## an antiparallel bilayer of ZrSe2 in AbC AcB stacking, sites lettered from the bottom, anions in capitals, doped by two symmetric gates, carriers at 300 K, atoms held fixed, steps are vacuum above minus below, each extrapolated to the plane midway between the outermost atoms
DFT-LDA results
remark: the same calculation in r2SCAN+rVV10 missed its lab check
electrostatic potential step with 3×10¹³ electrons per cm²: 40.2 mV

## parallel-stacked WS2-on-MoS2 heterobilayer in the AbA CaC configuration, sites lettered from the bottom, anions in capitals, strained to a common lattice, doped by two symmetric gates, carriers at 300 K, atoms held fixed, steps are vacuum above minus below, each extrapolated to the plane midway between the outermost atoms
r²SCAN+rVV10 results
remark: this method missed its lab check
electrostatic potential step with 3×10¹³ electrons per cm²: 320.6 mV

## parallel-stacked MoSe2-on-WSe2 heterobilayer in the AbA CaC configuration, sites lettered from the bottom, anions in capitals, strained to a common lattice, doped by two symmetric gates, carriers at 300 K, atoms held fixed, steps are vacuum above minus below, each extrapolated to the plane midway between the outermost atoms
rev-vdW-DF2 results
remark: the same calculation in r2SCAN+rVV10 missed its lab check
electrostatic potential step with 3×10¹³ electrons per cm²: -99.0 mV

## 4-layer WS2 with AbA BcB CaC AbA stacking, sites labeled bottom to top, uppercase for anions, carriers induced equally by top and bottom gates, Fermi-Dirac occupations at 300 K, frozen geometry, potential in the vacuum above minus that below, each extrapolated to midway between the highest and lowest atoms
DFT-LDA results
remark: the same calculation in r2SCAN+rVV10 missed its lab check
electrostatic potential step with 3×10¹³ electrons per cm²: -63.5 mV